Within LAK on r2SCAN geometries, an O atom (bonded to 4 In; 2.98 Å from the defect) at an O vacancy holding one H (charge -1; as H on metal; the missing O was bonded to 4 In; nearest metals In at 2.0 Å, In at 2.2 Å, In at 2.3 Å, In at 2.4 Å and Zn at 3.3 Å) in amorphous oxide of In and Zn in the atomic ratio 5:1 (remark: such values missed their lab check; a learned potential made the glass; it may ionize in a larger cell; metals trap two of the electrons, and in HSE06 such forms are almost never as stable as charge +1) is found to have an oxygen-17 quadrupolar coupling C_Q of -3.01 MHz.
An O atom (bonded to 1 Ga and 3 Zn at 1.84 to 2.04 Å) in amorphous oxide of Ga and Zn in the atomic ratio 1:5 (pristine, quenched model 5) was studied in r2SCAN (remark: such values missed their lab check; a learned potential made the glass), where its oxygen-17 quadrupolar coupling C_Q equals 3.07 MHz and its asymmetry parameter of the nuclear quadrupole interaction equals 0.73.
Within r2SCAN+rVV10, an N atom (bonded to 2 C and Hf, and to Ga of the surface; one of 2 alike) of intact adsorbed Hf(NMe2)4 on clean (110) surface of GaAs (0.74 nm⁻² coverage) is found to have a d_min(N–C) of 1.47 Å, a max. N-C bond distance of 1.48 Å, a N-Hf bond distance of 2.22 Å, a bond length between adsorbate N and surface Ga of 2.10 Å and a vertical distance above the highest heavy atom of the adsorbate-free surface of 1.7 Å.
Within r2SCAN, the 36 Zn atoms in a-InGaZnO (In:Ga:Zn = 5:1:6) (pristine, quenched model 7) (remark: not checked against measurements; a learned potential made the glass) is found to have an initial-state contribution to the zinc 1s binding-energy shift, averaged over the 27 atoms bonded to 4 O and referenced to the average of all zinc atoms of 0.07 eV and an initial-state contribution to the zinc 1s binding-energy shift, averaged over the 8 atoms bonded to 5 O and referenced to the average of all zinc atoms of -0.19 eV.